Computed values

compound; space group; system; method; E_rel (reference: P4/nmm ordering, 25% unlike pairs) [meV per atom]
tetragonal ordered Ta₀.₅Nb₀.₅; P4/nmm; P4/nmm site ordering, fraction of unlike pairs = 50%; PET-OMat-S (machine-learned potential); -0.176